DFT results

MS0 gives cubic TiMnFe$_{4}$ (F$\bar{4}$3m, #216) (remark: doubtful) a magnetization M of 1.70 μB/atom. v2-sregTM predicts that monoclinic Pt$_{4}$Ni$_{5}$ (C2/m, #12) (FM state) has a magnetization M of 0.57 μB/atom. LDA gives tetragonal CrPt$_{4}$Pd$_{3}$ (I4/mmm, #139) a magnetization M of 0.29 μB/atom. OFR2 predicts that NaCl-type NpS has a magnetization M of 1.90 μB/atom. HSE06 predicts that Sc3CrHf3N8 (R-3m) has a magnetization M of 0.20 μB/atom. r2SCAN gives tetragonal Mn$_{5}$Pb$_{2}$Al (I4/mmm, #139) a magnetization M of 2.38 μB/atom. r²SCAN+rVV10 gives NiCo6Pt (P-6m2) a magnetization M of 1.50 μB/atom. r²SCAN+D3(BJ) gives orthorhombic LiCoCl$_{3}$ (Cmc2$_{1}$, #36) a magnetization M of 0.60 μB/atom. r2SCAN predicts that Co3SmB2 (P6/mmm) has a magnetization M of 1.03 μB/atom. In the lab, it shows a saturation moment per atom of 0.02 μB. HISS predicts that orthorhombic IrCo$_{5}$Ag$_{2}$ (Amm2, #38) (ε_[001] = -0.5%, uniaxial) has a magnetization M of 1.34 μB/atom. PBEsol gives CsCl-type CoSi (Pm-3m) (+1% uniaxial strain along [111], other dimensions held) a magnetization M of 0.24 μB/atom. PBEsol gives tetragonal UCo$_{5}$Si$_{3}$ (P4/mmm, #123) (+2.25% equibiaxial strain in (001), other strain components zero) (remark: doubtful: a control may not isolate what it is meant to, or may not be quite as described) a magnetization M of 0.65 μB/atom. PBEsol gives tetragonal TiTaNiGa$_{5}$ (P4/mmm, #123) a magnetization M of 0.10 μB/atom. PBEsol+SOC gives monoclinic FeI$_{3}$ (C2/m, #12) a magnetization M of 1.11 μB/atom. SCAN gives IrCoAl2 (P4/mmm) (+3% biaxial strain in the (001) plane) a magnetization M of 0.11 μB/atom. HSEsol predicts that monoclinic CoFe$_{8}$Pd$_{3}$ (P2/m, #10) has a magnetization M of 2.36 μB/atom. MS-PBEl gives cubic NaMoF$_{6}$ (Fm$\bar{3}$m, #225) a magnetization M of 0.12 μB/atom. HSE06 gives tetragonal SrCo$_{2}$SiGe (I4mm, #107) (cell parameters taken from SrRh$_{2}$SiGe) (remark: doubtful: the cell isn't fully relaxed) a magnetization M of 0.66 μB/atom. PBEsol predicts that NpPd2Si2 (I4/mmm) (remark: not the ground state) has a magnetization M of 0.74 μB/atom. PBEsol gives tetragonal Sc$_{4}$TaNbCo$_{6}$ (I4/mmm, #139) a magnetization M of 0.27 μB/atom. rev-vdW-DF2 predicts that hexagonal NbMo$_{2}$Se$_{4}$Te$_{2}$ (P$\bar{6}$m2, #187) (ε_[11$\bar{2}$0] = -0.8%, uniaxial) has a magnetization M of 0.06 μB/atom. LDA+SOC predicts that bcc Fe has a magnetization M of 2.03 μB/atom. As measured, Fe (Im-3m) has a saturation moment per atom of 2.21 μB (total moment, spin plus orbital). HSE12s gives orthorhombic Fe$_{3}$CoPtNi$_{7}$ (Pmmm, #47) (ε$_{biax}$ = +0.5% in the (001) plane) a magnetization M of 1.55 μB/atom. PBEsol gives MgLa2MnO6 (R-3) a magnetization M of 0.30 μB/atom. r2SCAN gives IrRhCoCu (P3m1) (spins up-up-down-down) a magnetization M of 0.00 μB/atom. PBEsol gives MnCo3Al2Ga2 (P4mm) a magnetization M of 0.26 μB/atom. BLYP gives U2Pd2Sn (P4/mbm) a magnetization M of 0.88 μB/atom. r2SCAN gives Ni3Co4Al (P4/mmm) (on the lattice of Ti3Co4Al) a magnetization M of 1.18 μB/atom. PBEsol predicts that monoclinic LuMnOTe$_{2}$ (C2/m, #12) (cell parameters taken from LaMnOTe$_{2}$) has a magnetization M of 0.81 μB/atom. HSE06 predicts that MnTeS2 (R-3m) (+2% biaxial strain in the (0001) plane) has a magnetization M of 1.02 μB/atom. PBEsol gives hexagonal PuGa$_{2}$ (P6/mmm, #191) a magnetization M of 1.87 μB/atom. PBE0 predicts that Sr2FeCuO4 (C2/m) (at 1.5 GPa) has a magnetization M of 0.00 μB/atom.